First-principles data

When Na2SiS3 (space group C2/m, #12) is calculated with HSE06, the mean Na-site bond distance (CN = 7) is 3.134 Å.